Calculated properties

intermetallic CoPd6Ag (space group No. 123) by r2SCAN (remark: metallic, and in good metals electrons carry most of the heat) → B/G ratio 3.54, vl 4.51 km/s, sound velocity vT (shear mode) 2.04 km/s, mean sound velocity vm 2.30 km/s, ΘD 279 K, theoretical minimum κL 0.79 W/m·K
MnHf4(PO4)6 (space group No. 148) by r²SCAN+U → elastic constant C11 207 GPa, elastic constant C12 97.1 GPa, elastic constant C13 65.1 GPa, elastic constant C33 124 GPa, elastic constant C44 48.2 GPa, elastic constant C14 -7.1 GPa
La2Ni2I (space group P-6m2) by r²SCAN+rVV10 → R(450 nm) 43 %, R(550 nm) 41 %, R(633 nm) 42 %, R(650 nm) 43 %
lanthanum palladium copper germanide (La2Pd3CuGe4) (space group No. 115) by r2SCAN → La 5d orbital occupancy per atom 2.1, occupied La 5d band center relative to the Fermi level -2.48 eV, La 4f orbital occupancy per atom 0.2, occupied La 4f band center relative to the Fermi level -1.86 eV, Pd 4d orbital occupancy per atom 9.2, occupied Pd 4d band center relative to the Fermi level -3.69 eV
intermetallic HfTi2 (space group No. 189) by r2SCAN → Hf 5d orbital occupancy per atom 3.2, occupied Hf 5d band center relative to the Fermi level -1.76 eV, Ti 3d orbital occupancy per atom 2.9, occupied Ti 3d band center relative to the Fermi level -1.35 eV
CsAmTe2 (space group R-3m) by r²SCAN+rVV10 → calculated energy gap 0.00 eV
Mn(CO3)2 (space group No. 148) by r²SCAN+U+rVV10 → effective DOS Nv (T = 300 K) 7.1e+20 per cm³, energy offset ΔE to the next same-spin valence band 0.17 eV, absolute energy difference between the majority- and minority-spin VBMs 0.11 eV
intermetallic La6Co2Ru (space group No. 12) by r2SCAN → formation enthalpy -0.05 eV/atom
lanthanum manganese rhodium antimonide (La2MnRh3Sb4) (space group No. 115) by r2SCAN → Rh 4d orbital occupancy per atom 8.5, occupied Rh 4d band center relative to the Fermi level -2.57 eV, Sb 5s orbital occupancy per atom 1.5, occupied Sb 5s band center relative to the Fermi level -10.14 eV, Sb 5p orbital occupancy per atom 3.4, occupied Sb 5p band center relative to the Fermi level -3.69 eV
C4H8AsOPS2 (space group P-1) by r²SCAN+rVV10 shifted to the HSE06 gap → RI at 589 nm (34° from the c axis) 1.94, refractive index at 589 nm for light polarized at 12° to a 1.99, n(589 nm) at 51° from the b axis 2.06
hexagonal Laves phase MoBe2 by r2SCAN → volume per atom 10.4 Å^3/atom
nickel rhodium platinum germanide (NiRhPtGe) (space group No. 69) by r2SCAN → formation enthalpy -0.33 eV/atom